Task: estimate the hybrid DFT (HSE06) result for a tetragonal ZrGaSe(100) slab in P4/nmm, No. 129 (slab thickness = 9.1 Å).
Answer: work function 4.17 eV

Task: estimate the hybrid DFT (HSE06) result for an orthorhombic NbSn(001) slab in Cmcm, No. 63 (slab thickness = 4.4 Å).
Answer: work function 4.10 eV